Calculated properties

At the PET-OMat-S (machine-learned potential) level, ZnY4Se7 (Cm) shows an atomic volume of 25.1 Å3/atom. According to rVV10, ZrSn2S4Se2 (P3m1) has an atomic volume of 24.5 Å3/atom. According to LDA+U, LaInCu2O4 (P-3m1) has an atomic volume of 15.5 Å3/atom. According to OFR2, BeCu2GeTe2Se2 (C2) has an atomic volume of 22.5 Å3/atom. According to DFT-PBEsol, RbFeTe2 (C2/c) has an atomic volume of 32.8 Å3/atom. At the DFT-HSE06 level, ZnFeSb (P4/nmm) (remark: doubtful: a missing or small moment may come from starting with too little spin, or none) shows an atomic volume of 16.2 Å3/atom. At the DFT-HSE06 level, Ca5Mg (P-6m2) shows an atomic volume of 41.0 Å3/atom. According to PET-MAD-S 1.6 (machine-learned potential), Cu2ZnPbO4 (C2/m) has an atomic volume of 13.4 Å3/atom. According to DFT-PBEsol, In2Ni2BiSb (P-4m2) has an atomic volume of 20.5 Å3/atom. At the DFT-r2SCAN level, La5In (P4/mmm) shows an atomic volume of 35.2 Å3/atom. According to rMS-RPBEl, Ti2Mo2Ru (I4/mmm) has an atomic volume of 15.2 Å3/atom. At the DFT-r2SCAN level, Y2Se3 (C2/m) (biaxially strained by -1.5% in the (001) plane) shows an atomic volume of 28.4 Å3/atom.